The reaction Ru(cymene)(chd) → Ru(chd)* + cymene* (Ru(cymene)(chd) = (1,3-cyclohexadiene)(p-cymene)ruthenium) on bare (110) face of molybdenum (1.12 nm² surface unit cell) was studied in r2SCAN+rVV10 (remark: crowded by its periodic images), where its Ru-C distance at the transition state (a bond that the reaction breaks, shortest of 6) equals 2.72 Å, its Ru-C distance at the transition state (a bond that the reaction breaks, longest of 6) equals 4.44 Å and its lower bound on the transition state's imaginary frequency equals 69 cm-1.